DFT results

Task: estimate the DFT (PBEsol) result for CuInO2 (Cmc21) (at 2.5 GPa).
Answer: average DOS within approximately ±0.2 eV of the Fermi level 0.189 states/eV per atom

Task: estimate the DFT (PBEsol) result for rocksalt strontium telluride (Fm-3m) ((111) biaxial strain, ε = -1.2%).
Answer: volume per atom 35.6 Å^3/atom

Q: What does SevenNet-l3i5 (machine-learned potential) give for CuNb (R-3m)?
A: The lowest optical-branch frequency at the BZ center (negative for an imaginary mode) is 91.42 cm^-1.

Task: estimate the HSE03 result for NiN6H12O4 (C2/m).
Answer: magnetization M 0.09 μB/atom